DFT results

formula, symmetry, system, theory, remark, electron effective mass [m_e]
Na2Te3, Cmce, -, PBE+D3, doubtful: it relaxed to a cell whose proportions differ from the given one's by over 8%, 0.19
ordered Sr0.5Ca0.5O, R-3m, [0001] axis strained uniaxially by -2.4%, DFT-LDA, doubtful: the differences between the cells may be largely numerical noise or rounding, 0.52
Mo2SSe2Te, Pm, -, r²SCAN+D3(BJ), -, 0.78
MgZnO2, C2/m, -2.4% uniaxial strain along [100], GGA-PBEsol, -, 0.28